First-principles data

Pb2GeSi9 (space group P3m1) | HSE06 | formation enthalpy 0.25 eV atom⁻¹
GeSiO4 (space group P222_1, no. 17), on the lattice of SnSiO4 | HSE06 | theoretical energy gap 5.62 eV
Sr3Mg2CoO6 (space group C2, no. 5) | HSE06 | net magnetic moment μ 0.25 μ_B/atom
BaHfN2 (space group P4/nmm, no. 129) | PBEsol | softest optical mode frequency at q = 0 (negative if unstable) 66.21 cm-1 | directionally averaged lattice thermal conductivity κ_L at 300 K 5.660 W/m-K | lattice thermal conductivity perpendicular to the c axis at 300 K 6.511 W/m-K | c-axis lattice thermal conductivity at 300 K 3.957 W/m-K | average lattice thermal conductivity of the isotopically pure crystal at 300 K 5.679 W/m-K
PtCu2Al2 (space group P3m1, no. 156) | WC | D(E) averaged from about 0.2 eV below to about 0.2 eV above E_F 0.320 states/eV per atom
RbScGeBr2Cl4 (space group C2, no. 5) | PET-OMat-S (machine-learned potential) | arithmetic mean of the Voigt and Reuss shear moduli 5.06 GPa | Hill-averaged Young's modulus 13.49 GPa | max. Γ phonon freq. (computed cell) 286.8 cm-1 | mixing energy relative to RbScGeCl6 and RbScGeBr6 in the P312 structure -1.014 meV per atom | ν (Hill average) 0.334 | longitudinal acoustic velocity (polycrystalline average) 2.730 km s⁻¹
BeCuGaTe3 (space group Cm, no. 8) | revPBE0+SOC | theoretical E_g (direct) 2.070 eV
ZrIrCuIn (space group F-43m, no. 216) | BEEF-vdW | formation enthalpy -0.41 eV atom⁻¹